Simulation summary

[PET-MAD-S 1.6 (machine-learned potential)] NbCu6Al5 [Cmmm] (remark: doubtful: it relaxed to a cell whose proportions differ from the given one's by over 8%): lowest optical phonon at the zone centre (negative if imaginary) = 74.81 cm⁻¹